- reaction HCOOH* → HCO* + OH* on Ru(10-15) precovered with 2.4 Me-amd per nm², 1.69 nm² cell, Me-amd: N,N'-dimethylacetamidinate: harmonic transition-state theory on r²SCAN+rVV10//rev-vdW-DF2 (remark: the same calculation in rev-vdW-DF2 missed its lab check on clean surfaces' barriers; an adsorbed state may be short-lived) log10 of the backward rate constant in s⁻¹ (300 °C, per site at unit coverages) -1.5
- reaction Mo(CH2CHCH2)Cp(CO)2* + O* → Mo(CH2CHCH2)(CO)2* + cyclo[CH(O)CHCHCHCH]* on Mo(321): harmonic transition-state theory on rev-vdW-DF2 (remark: this method missed its lab check on barriers; the barrier may be far too high, as the path may not begin at the reactant's lowest pose; only an estimate, as no saddle converged) log10 of the backward rate constant in s⁻¹ (300 °C, per site at unit coverages) -4.0
- the reaction Si2H6* + Cl* → SiH3SiH2* + HCl* on Si-terminated Mo3Si(110) precovered with 8.9 Cl per nm², 1.35 nm² cell: harmonic transition-state theory on RPBE//rev-vdW-DF2 (remark: the layer rearranges into a higher form than its reference, and a lower one may exist; the barrier may be too high, as the path starts above the reactants' lowest state; the surface itself rearranges) log10 of the backward rate constant in s⁻¹ (300 °C, per site at unit coverages) -5.1
- the reaction CH3CH2I* → CH2CH2I* + H* on Ir(111) precovered with 3.1 acac per nm², 1.61 nm² cell, acac: acetylacetonate: harmonic transition-state theory on optB88-vdW//rev-vdW-DF2 (remark: the same calculation in rev-vdW-DF2 missed its lab check on clean surfaces' barriers; the layer rearranges into a higher form than its reference, and a lower one may exist; an adsorbed state may be short-lived; the layer rearranges into a lower form than its reference; the layer has a lower arrangement that the search missed; the barrier may be too high, as the path starts above the reactants' lowest state; the search may have missed a lower arrangement of the layer) log10 of the backward rate constant in s⁻¹ (300 °C, per site at unit coverages) 1.6
- reaction SiH2I2* → SiH2I* + I* on Ni/Si-terminated NiSi(111) precovered with 5.2 I per nm², in-plane cell area 1.16 nm²: harmonic transition-state theory on RPBE//rev-vdW-DF2 (remark: the layer rearranges into a higher form than its reference, and a lower one may exist; an adsorbed state may be short-lived; the surface itself rearranges) log10 of the backward rate constant in s⁻¹ (300 °C, per site at unit coverages) 4.8
- dissociation of adsorbed HF into F* and H* on Rh(111) at a F precoverage of 11.9 nm⁻², in-plane cell area 1.01 nm²: harmonic transition-state theory on optB88-vdW//rev-vdW-DF2 (remark: the same calculation in rev-vdW-DF2 missed its lab check on clean surfaces' barriers; the barrier may be too high, as the path starts above the reactants' lowest state; a lower path, on which other bonds change too, may exist; only an estimate, as no saddle converged) log10 of the backward rate constant in s⁻¹ (300 °C, per site at unit coverages) 11.4, log10 of the reaction probability per collision from the gas (300 °C, if the layer doesn't block it) -19.0
- the reaction ScCp2* + AlH(CH3)2Cl* → ScHCp2* + Al(CH3)2Cl* on Al/Sc-terminated Al3Sc(111): harmonic transition-state theory on RPBE//rev-vdW-DF2 (remark: an adsorbate's ring lies on the surface, and has nearly left its metal; the saddle is only one stage's, and another may be higher; DFT didn't follow the whole path) log10 of the backward rate constant in s⁻¹ (300 °C, per site at unit coverages) 2.8
- SiH3–Cl bond-breaking step SiH3Cl* → SiH3* + Cl* on Si-terminated t-MoSi2(112) with 4.0 N(CH3)2 nm⁻² preadsorbed, in-plane cell area 1.24 nm²: harmonic transition-state theory on r²SCAN+rVV10//rev-vdW-DF2 (remark: the same calculation in rev-vdW-DF2 missed its lab check on clean surfaces' barriers; an adsorbed state may be short-lived; the barrier may be too low, as DFT didn't follow the whole path) log10 of the backward rate constant in s⁻¹ (300 °C, per site at unit coverages) -5.6
- H loss from CHC* to give C2* and H* on the Si-terminated (10-12) facet of NbSi2 already carrying 11.7 Si adatoms per nm², in-plane cell area 1.53 nm²: harmonic transition-state theory on RPBE//rev-vdW-DF2 (remark: the surface itself rearranges; the layer rearranges into a lower form than its reference; the layer has a lower arrangement that the search missed; the barrier may be too high, as the path starts above the reactants' lowest state; a lower path, on which other bonds change too, may exist) log10 of the backward rate constant in s⁻¹ (300 °C, per site at unit coverages) 0.2
- reaction Al(CH3CH(CH2)CH3)(EtCp)* → Al(CH3CH(CH2)CH3)* + (EtCp)* on Al-terminated NiAl(100): harmonic transition-state theory on RPBE//rev-vdW-DF2 (remark: no saddle, as the path falls straight to the products) log10 of the backward rate constant in s⁻¹ (300 °C, per site at unit coverages) -1.2
- reaction H2* → 2 H* on Ru/Si-terminated CsCl-type RuSi(110) precovered with 14.4 Si per nm², in-plane cell area 0.97 nm²: harmonic transition-state theory on r²SCAN+rVV10//rev-vdW-DF2 (remark: the same calculation in rev-vdW-DF2 missed its lab check on clean surfaces' barriers; the surface itself rearranges) log10 of the backward rate constant in s⁻¹ (300 °C, per site at unit coverages) 2.9
- reaction Al(C2H5)(Cp)* → Al(C2H5)* + (Cp)* on Al-terminated Ni2Al3(10-11): harmonic transition-state theory on RPBE//rev-vdW-DF2 (remark: the saddle has no imaginary mode on a rigid slab) log10 of the backward rate constant in s⁻¹ (300 °C, per site at unit coverages) 6.1
- elementary step cyclo[CH(SiI2)CHCHCHCH]_ads → Cp_ads + SiI2_ads at the silicon/titanium-terminated Ti5Si3(0001) surface: harmonic transition-state theory on r²SCAN+rVV10//rev-vdW-DF2 (remark: the same calculation in rev-vdW-DF2 missed its lab check on barriers; run without spin, with rev-vdW-DF2's change with spin added; the program warned about an electronic state) log10 of the backward rate constant in s⁻¹ (300 °C, per site at unit coverages) -9.3